formula & symmetry & method & result \\
\hline
LiNO2·H2O & P21/c & r²SCAN+rVV10 & elastic constant (C44) 11.2 GPa; elastic constant (C55) 3.9 GPa; elastic constant (C66) 5.4 GPa; elastic constant (C15) -2.2 GPa; elastic constant (C25) -3.4 GPa; elastic constant (C35) -8.4 GPa \\
ordered La$_2$BiSb$_{0.5}$As$_{0.5}$ & P2/m & r²SCAN+rVV10 & elastic constant (C11) 101 GPa; elastic constant (C12) 30.4 GPa; elastic constant (C13) 43.0 GPa; elastic constant (C22) 100 GPa; elastic constant (C23) 43.2 GPa; elastic constant (C33) 88.0 GPa \\
B3 H11 Li1 N1 & Cc & r²SCAN+rVV10 & elastic constant (C44) 5.5 GPa; elastic constant (C55) 4.2 GPa; elastic constant (C66) 3.1 GPa; elastic constant (C15) 0.8 GPa; elastic constant (C25) 0.0 GPa; elastic constant (C35) -2.1 GPa \\
Ca3 Cu1 Ni8 & R$\bar{3}$m & r2SCAN meta-GGA & elastic constant (C11) 178 GPa; elastic constant (C12) 85.8 GPa; elastic constant (C13) 67.4 GPa; elastic constant (C33) 194 GPa; elastic constant (C44) 51.3 GPa; elastic constant (C14) 8.5 GPa \\
LiFeGeO4 & Imma & r²SCAN+U & elastic constant (C44) 100 GPa; elastic constant (C55) 107 GPa; elastic constant (C66) 55.4 GPa \\
As4 Ni3 Pd1 Ti1 Zr2 & Pm & r2SCAN meta-GGA & elastic constant (C11) 213 GPa; elastic constant (C12) 102 GPa; elastic constant (C13) 92.4 GPa; elastic constant (C22) 222 GPa; elastic constant (C23) 104 GPa; elastic constant (C33) 256 GPa \\
Cu1 N1 Ti3 & Cmcm & r2SCAN meta-GGA & elastic constant (C11) 340 GPa; elastic constant (C12) 116 GPa; elastic constant (C13) 98.6 GPa; elastic constant (C22) 258 GPa; elastic constant (C23) 109 GPa; elastic constant (C33) 338 GPa \\
ordered ScHf$_{1.5}$Ti$_{0.5}$N$_3$ & C2/m & r2SCAN meta-GGA & elastic constant (C11) 508 GPa; elastic constant (C12) 116 GPa; elastic constant (C13) 116 GPa; elastic constant (C22) 498 GPa; elastic constant (C23) 148 GPa; elastic constant (C33) 488 GPa \\
NaZn(OH)$_3$·3H$_2$O & P$\bar{1}$ & r²SCAN+rVV10 & elastic constant (C24) -5.3 GPa; elastic constant (C25) 2.1 GPa; elastic constant (C26) -5.9 GPa; elastic constant (C34) -5.3 GPa; elastic constant (C35) 5.6 GPa; elastic constant (C36) -1.9 GPa \\
Mn1 S2 Sc2 Se2 & Cm & r2SCAN meta-GGA & elastic constant (C46) -0.4 GPa \\
TmNi4As2 & P42/mnm & r2SCAN meta-GGA & elastic constant (C11) 226 GPa; elastic constant (C12) 125 GPa; elastic constant (C13) 131 GPa; elastic constant (C33) 268 GPa; elastic constant (C44) 80.5 GPa; elastic constant (C66) 80.3 GPa \\
Ca4 Ge3 Pd1 & Pmm2 & r2SCAN meta-GGA & elastic constant (C44) 26.9 GPa; elastic constant (C55) 30.0 GPa; elastic constant (C66) 33.2 GPa \\
Ag3 In1 Sr2 & Cm & r2SCAN meta-GGA & elastic constant (C11) 60.3 GPa; elastic constant (C12) 36.7 GPa; elastic constant (C13) 26.8 GPa; elastic constant (C22) 68.2 GPa; elastic constant (C23) 44.4 GPa; elastic constant (C33) 59.9 GPa \\
As1 Cs1 F4 O1 & P2$_1$/c & r2SCAN meta-GGA & elastic constant (C44) 10.7 GPa; elastic constant (C55) 8.9 GPa; elastic constant (C66) 12.4 GPa; elastic constant (C15) 2.4 GPa; elastic constant (C25) -1.7 GPa; elastic constant (C35) 6.4 GPa \\
Si2 Y3 Zn4 & C2/m & r2SCAN meta-GGA & elastic constant (C46) -1.5 GPa \\
YbCN$_3$H$_3$ & P6$_3$/m & r2SCAN meta-GGA & elastic constant (C11) 95.1 GPa; elastic constant (C12) 16.2 GPa; elastic constant (C13) 16.9 GPa; elastic constant (C33) 78.8 GPa; elastic constant (C44) 11.7 GPa \\
Mg15 Sc1 & P$\bar{6}$m2 & r2SCAN meta-GGA & elastic constant (C11) 69.8 GPa; elastic constant (C12) 35.1 GPa; elastic constant (C13) 17.3 GPa; elastic constant (C33) 90.4 GPa; elastic constant (C44) 24.1 GPa \\
N3 Sc1 Zr2 & Immm & r2SCAN meta-GGA & elastic constant (C11) 468 GPa; elastic constant (C12) 113 GPa; elastic constant (C13) 156 GPa; elastic constant (C22) 524 GPa; elastic constant (C23) 116 GPa; elastic constant (C33) 467 GPa \\
Pd2 Pt1 Zn5 & I4/mmm & r2SCAN meta-GGA & elastic constant (C11) 202 GPa; elastic constant (C12) 118 GPa; elastic constant (C13) 136 GPa; elastic constant (C33) 177 GPa; elastic constant (C44) 76.7 GPa; elastic constant (C66) 49.6 GPa \\
F8 Mg1 Ni3 & R$\bar{3}$m & r²SCAN+U+rVV10 & elastic constant (C11) 178 GPa; elastic constant (C12) 57.2 GPa; elastic constant (C13) 33.4 GPa; elastic constant (C33) 42.6 GPa; elastic constant (C44) 22.5 GPa; elastic constant (C14) 4.8 GPa \\
P2 Sc1 Zr2 & P4/mbm & r2SCAN meta-GGA & elastic constant (C11) 236 GPa; elastic constant (C12) 70.7 GPa; elastic constant (C13) 79.1 GPa; elastic constant (C33) 258 GPa; elastic constant (C44) 103 GPa; elastic constant (C66) 89.1 GPa \\
Ge4 Ni1 Rh3 & Pm & r2SCAN meta-GGA & elastic constant (C44) 84.0 GPa; elastic constant (C55) 100 GPa; elastic constant (C66) 99.8 GPa; elastic constant (C15) 0.2 GPa; elastic constant (C25) -3.9 GPa; elastic constant (C35) -1.6 GPa \\
Fe1 Si1 V2 & Ama2 & r2SCAN meta-GGA & elastic constant (C44) 151 GPa; elastic constant (C55) 118 GPa; elastic constant (C66) 109 GPa \\
C7H10N2O5 & P21 & r²SCAN+rVV10 & elastic constant (C44) 11.6 GPa; elastic constant (C55) 9.7 GPa; elastic constant (C66) 5.5 GPa; elastic constant (C15) -0.6 GPa; elastic constant (C25) -3.0 GPa; elastic constant (C35) -19.4 GPa \\